Computed values

According to ωB97M-V with measured sublimation enthalpies, the tungsten film growth reaction W(CH$_{3}$)$_{6}$(g) + 6 O$_{2}$(g) → W(s) + 6 CO$_{2}$(g) + 9 H$_{2}$(g) (remark: this method missed its lab check) has a reaction enthalpy ΔH at T = 298 K of -26.46 eV.
At the ωB97M-V with measured sublimation enthalpies level, the reaction Pt(CH3)2(cod)(g) + 10 H2O(g) → Pt(s) + 10 CO(g) + 19 H2(g) (cod: 1,5-cyclooctadiene) (remark: this method missed its lab check) shows a reaction enthalpy ΔH at T = 298 K of 12.41 eV.
At the ωB97M-V with measured sublimation enthalpies level, the reaction Ir(C2H4)2(acac)(g) + 9/2 CH3OH(g) → Ir(s) + Hacac(g) + 9/2 HCHO(g) + 4 CH4(g) (Hacac: acetylacetone (enol), acac: acetylacetonate) (remark: this method missed its lab check) shows a reaction enthalpy ΔH at T = 298 K of -0.34 eV.
According to ωB97M(2) with measured sublimation enthalpies and rev-vdW-DF2's formation energy of the solid, the reaction of gaseous MoI$_{4}$ with 4 SiH$_{3}$N(CH$_{3}$)$_{2}$(g) to give solid MoSi$_{2}$, 4 CH$_{3}$NCH$_{2}$(g), 2 SiI$_{2}$(g) and 8 H$_{2}$(g) (remark: the same calculation in ωB97M-V missed its lab check) has a reaction enthalpy ΔH at T = 298 K of 4.55 eV.
At the ωB97M(2) with measured sublimation enthalpies level, the reaction Mo(CH2CHCH2)Cp(CO)2(g) + 7 N2H4(g) → Mo(s) + CH3CHCH2(g) + 5 HCN(g) + 2 CO(g) + 9 NH3(g) (remark: the same calculation in ωB97M-V missed its lab check) shows a reaction enthalpy ΔH at T = 298 K of -4.59 eV.
According to ωB97M(2) with measured sublimation enthalpies and rev-vdW-DF2's formation energy of the solid, the reaction 21/2 [AlH(CH3)2]2(g) + 3 [CuI]3(g) → Cu9Al4(s) + 8 Al(CH3)3(g) + 9 Al(CH3)2I(g) + 21/2 H2(g) (remark: the same calculation in ωB97M-V missed its lab check) has a reaction enthalpy ΔH at T = 298 K of -1.26 eV.
At the ωB97M(2) with measured sublimation enthalpies level, the reaction Rh(acac)(cod)(g) + 67/4 O2(g) → Rh(s) + 13 CO2(g) + 19/2 H2O(g) (acac: acetylacetonate, cod: 1,5-cyclooctadiene) (remark: the same calculation in ωB97M-V missed its lab check) shows a reaction enthalpy ΔH at T = 298 K of -72.42 eV.
According to ωB97M(2) with measured sublimation enthalpies, the reaction 1/2 [Cu(iPr-amd)]2(g) + [Al(CH3)2Cl]2(g) → Cu(s) + Al(iPr-amd)Cl2(g) + Al(CH3)3(g) + CH3(g) (iPr-amd: N,N'-diisopropylacetamidinate) (remark: the same calculation in ωB97M-V missed its lab check) has a reaction enthalpy ΔH at T = 298 K of 1.38 eV.
At the ωB97M(2) with measured sublimation enthalpies and rev-vdW-DF2's formation energy of the solid level, the reaction Ru(acac)2(CO)2(g) + AlH(CH3)2(g) → RuAl(s) + 2 CHCCCH(g) + 6 CO(g) + 17/2 H2(g) (acac: acetylacetonate) (remark: the same calculation in ωB97M-V missed its lab check) shows a reaction enthalpy ΔH at T = 298 K of 13.55 eV.
At the ωB97M(2) with measured sublimation enthalpies and rev-vdW-DF2's formation energy of the solid level, the reaction Cu(hfac)2(g) + 3 AlH3(N(CH3)3)(g) → CuAl(s) + 2 AlH2(hfac)(g) + 3 N(CH3)3(g) + 5/2 H2(g) (hfac: hexafluoroacetylacetonate) (remark: the same calculation in ωB97M-V missed its lab check) shows a reaction enthalpy ΔH at T = 298 K of -3.01 eV.
At the ωB97M(2) with measured sublimation enthalpies and rev-vdW-DF2's formation energy of the solid level, the reaction Ti(CH$_{3}$)Cl$_{3}$(g) + 2 SiH$_{4}$(g) → TiSi$_{2}$(s) + 2 H$_{2}$(g) + CH$_{4}$(g) + 3 HCl(g) (remark: the same calculation in ωB97M-V missed its lab check) shows a reaction enthalpy ΔH at T = 298 K of 0.33 eV.
At the ωB97M(2) with measured sublimation enthalpies and rev-vdW-DF2's formation energy of the solid level, the reaction 5 Mo((CH3)3CN)2(N(CH3)2)2(g) + 3/2 Si2Cl6(g) → Mo5Si3(s) + 10 CH3C(CH2)CH3(g) + 10 CH3NCH2(g) + 11/2 H2(g) + 5 N2(g) + 9 HCl(g) (remark: the same calculation in ωB97M-V missed its lab check) shows a reaction enthalpy ΔH at T = 298 K of 16.23 eV.
According to ωB97M-V with measured sublimation enthalpies, the reaction Ni(EtCp)2(g) + 5/3 (CH3)2NNH2(g) → Ni(s) + 7 C2H4(g) + 10/3 HCN(g) (remark: this method missed its lab check) has a reaction enthalpy ΔH at T = 298 K of 5.09 eV.
At the ωB97M-V with measured sublimation enthalpies level, the reaction CoH(PF$_{3}$)$_{4}$(g) + 4 N$_{2}$O(g) → Co(s) + 4 POF$_{3}$(g) + 1/2 H$_{2}$(g) + 4 N$_{2}$(g) (remark: this method missed its lab check) shows a reaction enthalpy ΔH at T = 298 K of -14.47 eV.
According to ωB97M(2) with measured sublimation enthalpies and rev-vdW-DF2's formation energy of the solid, the reaction 3 Mo((CH3)3CN)2(N(CH3)2)2(g) + 5 SiCl4(g) → Mo3Si(s) + 6 CH3C(CH2)CH3(g) + 6 CH3NCH2(g) + 4 SiCl2(g) + 3 N2(g) + 12 HCl(g) (remark: the same calculation in ωB97M-V missed its lab check) has a reaction enthalpy ΔH at T = 298 K of 21.91 eV.
At the ωB97M-V with measured sublimation enthalpies and rev-vdW-DF2's formation energy of the solid level, the reaction TiI4(g) + SiCl4(g) + 4 H2(g) → TiSi(s) + 4 HCl(g) + 4 HI(g) (remark: this method missed its lab check) shows a reaction enthalpy ΔH at T = 298 K of 4.54 eV.
At the ωB97M(2) with measured sublimation enthalpies and rev-vdW-DF2's formation energy of the solid level, the reaction NiCp2(g) + 5 AlH3(N(CH3)3)(g) → NiAl3(s) + 2 AlCp(g) + 5 N(CH3)3(g) + 15/2 H2(g) (remark: the same calculation in ωB97M-V missed its lab check) shows a reaction enthalpy ΔH at T = 298 K of 0.53 eV.
At the CCSD(T) with measured sublimation enthalpies and rev-vdW-DF2's formation energy of the solid level, the reaction 3 Ni(dmap)2(g) + 1/2 [AlCl3]2(g) + 3/2 H2(g) → Ni3Al(s) + 3 Hdmap(g) + 3 CH3N(CH3)CH2C(CH3)O(g) + 3 HCl(g) (Hdmap: 1-dimethylamino-2-propanol, dmap: 1-dimethylamino-2-propoxide) shows a reaction enthalpy ΔH at T = 298 K of 4.11 eV.
At the ωB97M-V with measured sublimation enthalpies level, the reaction Ru(acac)3(g) → Ru(s) + 9/2 C2H4(g) + 6 CO(g) + 3/2 H2(g) (acac: acetylacetonate) (remark: this method missed its lab check) shows a reaction enthalpy ΔH at T = 298 K of 6.72 eV.
According to ωB97M(2) with measured sublimation enthalpies and rev-vdW-DF2's formation energy of the solid, the reaction Co(acac)3(g) + 2 SiH2I2(g) → CoSi2(s) + 3 CH3CCH(g) + 6 CO(g) + 9/2 H2(g) + 4 HI(g) (acac: acetylacetonate) (remark: the same calculation in ωB97M-V missed its lab check) has a reaction enthalpy ΔH at T = 298 K of 12.60 eV.
According to ωB97M(2) with measured sublimation enthalpies and rev-vdW-DF2's formation energy of the solid, the reaction 4 Al(CH3CH(CH2)CH3)3(g) + Cu(acac)2(g) → CuAl2(s) + 2 Al(CH3CH(CH2)CH3)2(acac)(g) + 4 CH3CH(CH3)CH3(g) + 4 CH3C(CH2)CH3(g) (acac: acetylacetonate) (remark: the same calculation in ωB97M-V missed its lab check) has a reaction enthalpy ΔH at T = 298 K of -5.44 eV.